NaCeO(AsO4) (space group C2/c) was studied in r2SCAN shifted to the HSE06 gap, where its threshold energy for direct absorption of 1 per micrometer equals 4.44 eV, its calculated absorption edge offset above Eg equals 0.39 eV, its threshold energy for direct absorption of 10 per micrometer equals 4.79 eV, its direct contribution to the absorption coefficient at 589 nm equals 0.00 per μm and its η_max of an ideal 0.5 μm thick solar cell (direct transitions only) equals 0.0 %. Within r2SCAN shifted to the HSE06 gap+SOC, bismuth oxide (space group Pbcn) is found to have a threshold energy for direct absorption of 1 per micrometer of 3.40 eV, a calculated absorption edge offset above Eg of 0.40 eV, a threshold energy for direct absorption of 10 per micrometer of 3.70 eV, a direct contribution to the absorption coefficient at 589 nm of 0.00 per μm and a η_max of an ideal 0.5 μm thick solar cell (direct transitions only) of 1.5 %. Mn2MgCuBa2F14 (space group P-1) was studied in r2SCAN+U, where its second-order elastic constant C11 equals 89.6 GPa, its second-order elastic constant C12 equals 46.0 GPa, its second-order elastic constant C13 equals 37.0 GPa, its second-order elastic constant C22 equals 79.0 GPa, its second-order elastic constant C23 equals 32.3 GPa and its second-order elastic constant C33 equals 123 GPa. Within r2SCAN shifted to the HSE06 gap+SOC, gold difluoride (space group I4/mcm) is found to have a calculated absorption edge offset above Eg of 0.08 eV, a threshold energy for direct absorption of 10 per micrometer of 1.96 eV, a direct contribution to the absorption coefficient at 589 nm of 28 per μm and a η_max of an ideal 0.5 μm thick solar cell (direct transitions only) of 27.1 %. HfNbP3O12 (space group R3c) was studied in DFT (r2SCAN), where its bulk modulus under hydrostatic loading equals 79.5 GPa. Ga2Pt2Hf (space group Pmmn) was studied in DFT (r2SCAN), where its real permittivity ε′ at 633 nm equals 4.1 and its imaginary part of the relative permittivity at 633 nm equals 19. Ir2RhW (space group Amm2) was studied in DFT (r2SCAN), where its ε″ (interband, 3 eV) equals 38 and its ε″ (interband, 5 eV) equals 12. Within DFT (r2SCAN), Ti3Tc2Ag (space group P4/mmm) is found to have an avg. Bader charge (Ti) of 1.29 e, an avg. Bader charge (Tc) of -1.43 e and an avg. Bader charge (Ag) of -1.01 e. AlGaPtSc (space group C2/m) was studied in DFT (r2SCAN), where its ΔHf equals -1.0 eV/atom. Within DFT (r2SCAN), InZn4Ag3Sr2 (space group P-4m2) is found to have an ε″ (interband, 0.5 eV) of 87, an ε″ (interband, 0.75 eV) of 49, an ε″ (interband, 1 eV) of 34, an ε″ (interband, 1.25 eV) of 31, an ε″ (interband, 1.5 eV) of 22 and an ε″ (interband, 2 eV) of 11. Within DFT (r2SCAN), the Mössbauer hyperfine parameters of 151Eu in Eu2P3O10 (space group Cm) is found to have a Eu isomer shift relative to EuF3 of -6.9 mm/s. Y2PtSi2 (space group P4/mbm) was studied in DFT (r2SCAN), where its N(EF) equals 0.34 per eV per atom. Within DFT (r2SCAN), W8Mo2Fe (space group C2/m) is found to have a Vzz(Mo) of -1.15 ×10²¹ V/m², an asymmetry parameter of the electric field gradient at Mo of 0.96, an absolute value of eQV_zz/h at the molybdenum nucleus of 0.610 MHz, a highest NQR transition frequency for Mo of 0.162 MHz, a Vzz(Fe) of 0.34 ×10²¹ V/m² and an asymmetry parameter of the electric field gradient at Fe of 0.26. Within DFT (r2SCAN), NpPtSr2O6 (space group C2/m) is found to have a me* of 1.80 m₀. TaHfN (space group P4/nmm) was studied in DFT (r2SCAN), where its N(EF) equals 0.44 per eV per atom. KLiMoO4 (space group Cc) was studied in DFT (r2SCAN), where its ΔHf equals -2.3 eV/atom.